DFT results

Calculations on cubic NiAl(110) on chalcopyrite AgGaTe₂(110) with r²SCAN+rVV10 with HSE06 band edges (remark: this method failed a lab check: a barrier's change between two metals on one substrate) yield an Ec − EF at the interface of 0.226 eV and an EF − Ev at the interface of 0.832 eV.

Calculations on P42/mmc PtS(100) on Pnma SrZnO2(101) with r²SCAN+rVV10 yield an interfacial work of separation of 1.85 J/m², a shortest film–substrate distance of 2.14 Å and an interface dipole Δ of 1.84 eV.

With r²SCAN+rVV10, we obtain for Pt(111) on HfO2(100) (polar orthorhombic hafnia structure) (remark: this method failed a lab check: a work of adhesion's change between two substrates) an interfacial work of separation of 1.42 J/m², a work of adhesion (capped at twice the metal surface energy) of 1.42 J/m² and a contact angle of 109 deg.

With r²SCAN+rVV10, we obtain for hexagonal BeO(101̄0) covered by cubic ScPt₃(100) (remark: this method failed a lab check: work of separation) an interfacial work of separation of 1.44 J/m².

With r²SCAN+rVV10 with HSE06 band edges, we obtain for the vacancy-ordered double perovskite Cs₂ZrCl₆(111)/hexagonal InN(0001)A heterojunction a valence-band offset (Cs₂ZrCl₆ minus InN) of -3.07 eV and a conduction-band offset (Cs₂ZrCl₆ minus InN) of 1.17 eV.

Calculations on hexagonal Na₃Sb(0001) covered by fcc Au(100), coincidence cell 3 with r²SCAN+rVV10 yield a shortest film–substrate distance of 2.65 Å and an interface dipole Δ of 2.77 eV.

Calculations on WC-type NbN with DFT (r2SCAN) yield an E_f of -1.33 eV per atom. In the lab, NbN (phase not stated) shows a formation enthalpy of -235.1 kJ/mol (298 K).

With r²SCAN+rVV10, we obtain for hexagonal ZnO(0001)A covered by hexagonal TlInS₂(0001) an interfacial work of separation of 0.595 J/m², a shortest film–substrate distance of 2.58 Å and an interface dipole Δ of 0.577 eV.